First-principles data

We ran SCAN+rVV10 on PtTiGe (#194) (remark: doubtful) and found that its D(E) averaged from about 0.2 eV below to about 0.2 eV above EF is 0.622 states/eV per atom. We ran LDA on PdCoSi (#216) and found that its D(E) averaged from about 0.2 eV below to about 0.2 eV above EF is 0.638 states/eV per atom and its Fermi-surface average of vF is 4.277 10⁵ m/s.